{"formula": "AgHg3Y2", "sg": "#25", "xc": "r²SCAN+rVV10", "atomic volume [Å³ per atom]": 22.9}